Crystal  Space group  System  Theory  Remark  Result  measured
Mo2GaC MAX phase  -  biaxially strained by +1% in the (0001) plane  HSE06  without LO-TO splitting  highest phonon wavenumber at q = 0 (without LO–TO splitting) 628 cm^-1  -
rhombohedral perovskite PrNiO3  -  -  PBEsol  -  crystal density 7.733 g cm⁻³; mean NN distance 1.998 Å; unit cell dimension a 5.405 Å; lattice constant c 12.61 Å; average nearest-neighbor distance at the 9-coordinate Pr site 2.527 Å  a = 5.461, c = 13.132 Å (rhombohedral perovskite, 873 K, powder diffraction)
HfS2  #62  -  PET-MAD-S 1.6+D3(BJ) (machine-learned potential)  -  mean atomic volume 17.3 Å³/atom  -
In2GaP2Bi  Cm  -  r2SCAN  -  ΔHf -0.22 eV per atom  -